First-principles data

boron nitride (BN) (P-6m2, hexagonal), free-standing 2D crystal, 2-layer slab by r²SCAN+rVV10 → cleaving energy 0.40 J m-2
graphite (C) (P63/mmc), sheet, 2 layers by rev-vdW-DF2 → cleaving energy 0.42 J m-2